BaMoFeP2 in #119, (100)-oriented surface, 5.8 Å thick layer
functional: PBEsol
workfunction: 3.69 eV